Computed values

GeTaTm (001) surface (P4/nmm)
functional: DFT (r2SCAN)
surface energy: 1.07 J/m²

CoGaZr (Imma)
functional: DFT (r2SCAN)
density: 7.87 g/cm³
energy above competing phases: 89 meV/atom
cohesive energy: 4.86 eV/atom
states at Fermi level: 0.71 per eV per atom

TlSe-type thallium indium selenide
functional: an optimally tuned hybrid (PBE-based, with a spin-orbit correction)
calculated excess of the least direct gap over the band gap, by the optimally tuned hybrid: 0.00 eV

PdSrZn (Pnma), H_i
functional: DFT (r2SCAN)
binding energy of one added H atom: 0.08 eV
volume that one added H atom takes up: 3.9 Å³
change of the cell's net moment with one H atom added: 0.00 μB